| compound | space group | theory | result |
|---|---|---|---|
| CsLaO2 | P63/mmc | a calculation of effective masses (r2SCAN on HSE06's structure, without spin-orbit coupling) | m_h* along the lightest direction 2.63 m0; highest hole effective mass in any crystal direction 2.75 m0; separation ΔE between the top valence band and the next lower band at the hole band edge 0.25 eV; minimum energy separation to the next conduction band for states near the CBM 0.41 eV; smallest energy separation to the next band among states near the valence band maximum 0.00 eV; magnitude of the exchange splitting of the conduction band edge 0.00 eV |
| defect chalcopyrite CdAl2S4 | I-4 | a calculation of effective masses (r2SCAN on HSE06's structure, without spin-orbit coupling) | m_h* along the lightest direction 2.79 m0; highest hole effective mass in any crystal direction 3.10 m0; separation ΔE between the top valence band and the next lower band at the hole band edge 0.34 eV; r2SCAN minimum direct CB1–CB2 splitting near the CBM 0.61 eV; smallest energy separation to the next band among states near the valence band maximum 0.15 eV |
| Be1 Se2 Zn1 | Cm | a calculation of effective masses (r2SCAN on HSE06's structure, without spin-orbit coupling) | m_h* along the lightest direction 0.23 m0; highest hole effective mass in any crystal direction 4.13 m0; separation ΔE between the top valence band and the next lower band at the hole band edge 0.15 eV; minimum energy separation to the next conduction band for states near the CBM 0.50 eV; smallest energy separation to the next band among states near the valence band maximum 0.08 eV |
| Cd₂GeO₄ (cadmium orthogermanate) | I4/mmm | a calculation of effective masses (r2SCAN on HSE06's structure, without spin-orbit coupling) | m_h* along the lightest direction 2.55 m0; highest hole effective mass in any crystal direction 3.36 m0; separation ΔE between the top valence band and the next lower band at the hole band edge 0.24 eV; r2SCAN minimum direct CB1–CB2 splitting near the CBM 2.97 eV; smallest energy separation to the next band among states near the valence band maximum 0.01 eV |
| PbGa2O4 | Ama2 | a calculation of effective masses (r2SCAN on HSE06's structure, without spin-orbit coupling) | m_h* along the lightest direction 1.33 m0; highest hole effective mass in any crystal direction 20.78 m0; separation ΔE between the top valence band and the next lower band at the hole band edge 0.50 eV; minimum energy separation to the next conduction band for states near the CBM 0.43 eV; smallest energy separation to the next band among states near the valence band maximum 0.21 eV |
| Hf3 Li2 N4 O1 | Immm | r²SCAN | m_h* along the lightest direction 0.18 m0; highest hole effective mass in any crystal direction 44.77 m0; valence-band DOS effective mass 1.26 m0; separation ΔE between the top valence band and the next lower band at the hole band edge 0.23 eV; smallest energy separation to the next band among states near the valence band maximum 0.17 eV; splitting between the spin-up and spin-down valence band maxima 0.00 eV |
| Mg1 O6 Pt3 | Cmmm | a calculation of effective masses (r2SCAN on HSE06's structure, without spin-orbit coupling) | m_h* along the lightest direction 0.26 m0; highest hole effective mass in any crystal direction 44.5 m0; separation ΔE between the top valence band and the next lower band at the hole band edge 1.59 eV; minimum energy separation to the next conduction band for states near the CBM 0.04 eV; smallest energy separation to the next band among states near the valence band maximum 1.24 eV; average effective mass of the heavier carrier (r2SCAN) 2.36 m0 |
| IrPS | Pca21 | a calculation of effective masses (r2SCAN on HSE06's structure, without spin-orbit coupling) | m_h* along the lightest direction 0.60 m0; highest hole effective mass in any crystal direction 0.97 m0; separation ΔE between the top valence band and the next lower band at the hole band edge 0.19 eV; minimum energy separation to the next conduction band for states near the CBM 0.98 eV; smallest energy separation to the next band among states near the valence band maximum 0.00 eV; magnitude of the exchange splitting of the conduction band edge 0.00 eV |